{"formula": "3C-silicon carbide", "sg": "F-43m", "case": "chromium at the carbon position (Cr_C), charge state +1, 3 unpaired electrons, off-site Cr resembling a vacancy-interstitial pair", "xc": "r2SCAN", "off-center displacement of Cr [Å]": 1.35}
{"formula": "β-silicon nitride", "case": "chromium at the silicon position (Cr_Si), charge state 0, 2 unpaired spins", "xc": "r2SCAN", "off-center displacement of Cr [Å]": 0.07}
{"formula": "cubic boron arsenide", "case": "chromium at the boron position (Cr_B), charge state 0, 3 unpaired spins", "xc": "r2SCAN", "off-center displacement of Cr [Å]": 0.13}